DFT results

NaBi2Sb3O11 in Pn-3 was studied in r2SCAN, where its static permittivity behind the polarons equals 18.4.
Within HSE06, rhombohedral BiSbS$_{3}$ in R3m, #160 is found to have a theoretical least direct gap of 1.04 eV.
tetragonal HgAl$_{2}$GeSb$_{4}$ in I$\bar{4}$2m, #121 (temperature: 600, bands: hse06, carriers: electrons, doping: 19) was studied in perturbation theory (r2SCAN), where its electronic permittivity, as AMSET was given it equals 16.4.
Within HSE06, rhombohedral Al$_{2}$Ge$_{4}$O$_{9}$ in R3, #146 is found to have a theoretical least direct gap of 4.49 eV, a density of 4.12 g/cm³ and an energy above competing phases of 45 meV/atom.